DFT results

AgBi2 in No. 164 by vdW-DF2 → lowest optical phonon frequency at Γ (imaginary shown as negative) 55.68 cm-1
BaSr5ZrO8 in No. 71 by DFT (PBEsol) → formation enthalpy -3.0 eV per atom
TaCoNi2 in No. 38, +3% equibiaxial strain in (001) by vdW-DF2 → density of states within about 0.2 eV of the Fermi energy 0.478 states/eV per atom
Li2MnSiSe4 in No. 82 by HSE06 hybrid DFT → largest atomic spin magnetic moment 4.470 μ_B
CoNi5 in No. 189, -2% equibiaxial strain in (0001) by DFT (PBEsol) → density of states within about 0.2 eV of the Fermi energy 1.419 states/eV per atom, spin polarization ratio near the Fermi energy -78.84 %, largest atomic spin magnetic moment 1.743 μ_B, strain energy 12.72 meV per atom, average in-plane normal stress (+ tensile, − compressive) -10.12 GPa
SrCaFe2O4 in I4/mmm by TASK → density of states within about 0.2 eV of the Fermi energy 0.225 states/eV per atom, spin polarization ratio near the Fermi energy -61.78 %, largest atomic spin magnetic moment 3.690 μ_B
AgAu5In4Sb4 in P-1, +0.5% biaxial strain in the (100) plane by r2SCAN meta-GGA → density of states within about 0.4 eV of the Fermi energy 0.369 states/eV per atom, strain energy 0.343 meV per atom, average in-plane normal stress (+ tensile, − compressive) 0.447 GPa
AuIn2SnBi in P3m1 by AM05 → density of states within about 0.2 eV of the Fermi energy 0.502 states/eV per atom
ZnWS4 in No. 13 by PET-OMAD-S (machine-learned potential) → lowest optical phonon frequency at Γ (imaginary shown as negative) 30.38 cm-1
Ge5S6 in R-3m by r2SCAN+rVV10 (remark: doubtful: it relaxed to a cell whose proportions differ from the given one's by over 8%) → mean atomic volume 20 Å³/atom
Ca3FeNb2O9 in No. 164, P = 6 GPa by HSE06 hybrid DFT → density of states within about 0.4 eV of the Fermi energy 0.054 states/eV per atom, spin polarization ratio near the Fermi energy -96.62 %, largest atomic spin magnetic moment 3.656 μ_B
Sc4BSb2 in I4/mmm, -3% biaxial strain in the (100) plane by DFT-LDA → density of states within about 0.2 eV of the Fermi energy 0.652 states/eV per atom
MgCdZnTe3 in P63mc by PBEsol+U → calculated Eg 0.9 eV
Hg4ZnSe4Te in No. 44, biaxially strained by +2% in the (001) plane, cell otherwise fixed by AM05 → calculated Eg 0.0 eV
Sr4GeSeBr2 in P2/m by DFT-LDA → calculated Eg 0.0 eV
HfTaSnSe6 in No. 156 by r2SCAN+D3(BJ) → a-axis lattice constant 3.690 Å, c 18.66 Å, density 7.186 g/cc, mean nearest-neighbour distance 2.653 Å